How well do first-principles methods describe orthorhombic LaVO3?

Néel temperature: calculated: r2SCAN linear response, Monte Carlo 176 K | measured: 137 K (distorted perovskite, V sublattice, neutron diffraction); 140 K (perovskite)
Curie-Weiss temperature: calculated: r2SCAN linear response -10 K | measured: -665 K
Band gap: calculated: GGA-PBE 0.00 eV; r2SCAN meta-GGA 0.65 eV; r2SCAN+U 1.36 eV; r2SCAN+rVV10 0.40 eV; HSE06 hybrid DFT 2.65 eV; DFT-LDA 0.00 eV; GGA-PBEsol 0.00 eV; r2SCAN+U+rVV10 1.13 eV | measured: 1.0 eV (optical gap, indirect absorption edge, approximate)